compound  system  functional  remark  quadrupole coupling C_Q of ⁶⁷Zn [MHz]
amorphous Ga-Zn-O with Ga:Zn = 1:5  Zn atom (bonded to 4 O at 1.87 to 2.13 Å), defect-free, quenched sample 7  LAK on r2SCAN geometries  such values missed their lab check; a learned potential made the glass  25.6